Computed values

We ran HSE06 hybrid DFT on BaAgCuSiTe4 [P31] and found that its calculated lowest direct bandgap is 1.98 eV.
We ran r2SCANh on Cu2CdTiTe4 [I-42m] and found that its calculated lowest direct bandgap is 1.25 eV, its calculated band gap including spin-orbit coupling is 0.97 eV, its volumetric mass density is 5.72 g cm⁻³ and its energy above the convex hull of competing phases is 114 meV per atom.
Experimentally, CuFeO2 (R-3m) has a band gap of 1.5 eV (delafossite). We ran r2SCAN+U on delafossite CuFeO2 [R-3m] and found that its calculated band gap is 0.93 eV.
When KNiF5 [Pna21] is calculated with HSE06 hybrid DFT, the calculated band gap is 3.55 eV.
When Rb4Pd2PoSe2S(010) [Pmm2] is calculated with r2SCAN+rVV10, the surface energy is 0.71 J m⁻².
We ran r2SCAN meta-GGA on Co4PtGa5 [R-3m] and found that its ΔH_f is -0.25 eV/atom.
When K3Na4Mn12Ga4As12Te4(0001) [P-3m1] is calculated with r2SCAN meta-GGA, the vacuum work function is 1.68 eV.
We ran HSE06 hybrid DFT on NaLiTlBi [F-43m] (remark: without spin-orbit coupling) and found that its calculated band gap is 0.26 eV.
We ran a learned potential, harmonic, on a structure that the potential relaxed and DFT didn't on AgCdBeInTe4 [I-4] and found that its frequency of the softest zone-centre optic mode with a machine-learning interatomic potential (negative when imaginary) is 42 cm^-1, its MLIP highest zone-center phonon frequency without the non-analytical correction is 456 cm^-1, its lowest vibrational wavenumber among modes that double the unit cell (machine-learned force field, negative when imaginary) is 30 cm^-1, its upper limit of the phonon spectrum predicted by an ML potential is 463 cm^-1, its average vibrational frequency calculated with a machine-learned force field is 147 cm^-1 and its MLIP ratio of the top to the bottom of the first phonon gap (1 if gapless) is 2.27.
When HfSi2 [Fddd] is calculated with DFT (PBEsol), the shear modulus μ is 107 GPa and the elastic modulus is 258 GPa.
We ran r2SCAN+U on Rh2WO6 [P42/mnm] and found that its high-frequency dielectric constant is 10.46, its frequency of the lowest-lying optical mode is 94 cm^-1, its highest zone-centre phonon wavenumber with the longitudinal-optical (LO) correction is 829 cm^-1, its greatest of the three principal refractive indices is 3.36 and its max. principal BEC of W is 9.80 e.
We ran r2SCAN+rVV10 on Al2GeTe [I-42d] (temperature: 300) and found that its highest principal lattice thermal conductivity (LTC) at 300 K from an r2SCAN phonon BTE calculation is 23.03 W/(m·K), its mean κ_lat at 300 K with no phonon–isotope scattering (r2SCAN phonon BTE) is 23.63 W/(m·K), its r2SCAN BTE 4ph share of heat-carrying phonon scattering at T = 300 K is 9.2 %, its thermal-conductivity-weighted median phonon mean free path at 300 K from r2SCAN BTE calculations is 338.5 nm, its κ_ph,a (300 K, r2SCAN BTE) is 23.03 W/(m·K) and its r2SCAN lattice thermal conductivity κ_L in the b direction at 300 K from the phonon Boltzmann equation is 23.03 W/(m·K).
When Li2Ca6Sc4O11 [R-3m] is calculated with r2SCAN, from the optical spectrum, the Drude plasma energy ħω_p is 2.26 eV.
When ordered Ga0.5Al0.5Sb [I-42d] (temperature: 300) is calculated with HSE06 hybrid DFT, the lattice thermal conductivity along the most conductive direction at 300 K from the Boltzmann transport equation with HSE06 is 46.31 W/(m·K), the isotropic average of κ_l at 300 K in the absence of isotopic disorder (HSE06 Boltzmann transport calculation) is 46.24 W/(m·K), the four-phonon scattering fraction for heat-carrying phonons at 300 K (BTE, HSE06) is 16.8 %, the phonon MFP at 50% of cumulative κ_L at 300 K from the HSE06 Boltzmann transport equation is 1411.3 nm, the lattice thermal conductivity along the a axis at 300 K from the Boltzmann transport equation with HSE06 is 46.31 W/(m·K) and the bb component of the lattice thermal conductivity tensor at 300 K (BTE with HSE06 force constants) is 46.31 W/(m·K).
When MgZn(CN2)2 [I-42d] is calculated with r2SCAN+rVV10, the total magnetic moment per atom is 0.00 Bohr magnetons per atom.
When GaSn2Bi [I-42d] is calculated with r2SCAN+rVV10, the ΔH_f is 0.05 eV/atom.
We ran r2SCAN meta-GGA on Cs3CdGaO4 [P212121] and found that its compression modulus is 33 GPa.
We ran r2SCAN meta-GGA on spinel MgRh2O4 (temperature: 300) and found that its κ_L along c at 300 K (r2SCAN-BTE) is 56.03 W/(m·K).
We ran r2SCAN+rVV10 on K3Nd4InTe8 [R-3m] (temperature: 300) and found that its κ_L along c at 300 K (r2SCAN-BTE) is 1.01 W/(m·K).
When KBa3Hf2Nb2O12 [P-4m2] is calculated with G₀W₀@r2SCAN, the G0W0 band narrowing at the Fermi level (r2SCAN starting point) is 5 %, the G0W0 occupied bandwidth (r2SCAN starting point) is 0.34 eV and the quasiparticle renormalization factor Z at E_F from G₀W₀ on top of r²SCAN is 0.56.
When LaPt2B [P6222] is calculated with r2SCAN meta-GGA, the volumetric mass density is 12.59 g cm⁻³, the energy above the convex hull of competing phases is -17 meV per atom and the density of states at the Fermi energy is 0.26 per eV per atom.
When TiW7 [P4/mmm] is calculated with Ziman's formula (on r2SCAN's electron-phonon coupling, with PBEsol's spin-orbit correction), the r2SCAN phonon-limited temperature coefficient of resistivity α at 300 K with any correction for spin-orbit coupling is 0.377 % per K.
We ran r2SCAN, for the best-conducting or the mean polarisation on CuZnS2 [R3m] and found that its lowest plasmon resonance energy (max-conductivity or avg. polarization) is 1.23 eV.
We ran r2SCAN meta-GGA on Cu2Si3B2S10 [C222] and found that its shear modulus μ is 45 GPa and its elastic modulus is 109 GPa.
We ran r2SCAN+rVV10 on ZnGaAl2 [R-3m] and found that its ΔH_f is 0.04 eV/atom.
We ran r2SCAN with the gap of HSE06, with independent particles on tetragonal PbTiO3 and found that its k_film(633 nm) is 0.00 and its film refractive index at 633 nm is 2.45.
We ran PBEsol, with the gap widened to HSE06's on InS [R3m] (carriers: electrons) and found that its high-frequency dielectric constant with the band gap corrected to the HSE06 value is 6.2 and its static dielectric constant ε_0 with a scissor correction to the HSE06 gap is 8.7.
We ran r2SCAN+rVV10 on TlBiTe2(100) [Fd-3m] and found that its E_vac − E_VBM is 4.82 eV.
We ran r2SCAN+rVV10 on SF4(010) [Fdd2] and found that its E_vac − E_VBM is 8.62 eV.
We ran r2SCAN meta-GGA on TaNiPt2 [I4/mmm] and found that its volumetric mass density is 18.06 g cm⁻³, its energy above the convex hull of competing phases is 12 meV per atom, its cohesive energy of the solid is 6.68 eV/atom and its density of states at the Fermi energy is 0.39 per eV per atom.
When V2O5 (Pmmn) is measured, the density is 3.36 g/cm³ (293 K) and the cohesive energy is 5.6292 eV per atom (0 K). When V2O5 [C2/m] (no spin) is calculated with r2SCAN+rVV10, the volumetric mass density is 3.50 g cm⁻³ and the cohesive energy of the solid is 5.94 eV/atom.
When Nb4NiP [P4/mcc] is calculated with r2SCAN+rVV10, the transport spin polarization (negative if minority spins dominate) is 0.00 %, the v_F (rms) is 2.64 10⁵ m/s, the lowest intraband plasma frequency over all polarization directions is 2.65 eV, the ρλ figure of merit is 16.1 10⁻¹⁶ Ω m², the resistivity × electron MFP, best axis is 12.0 10⁻¹⁶ Ω m² and the (ρλ)_max (worst axis) is 19.5 10⁻¹⁶ Ω m².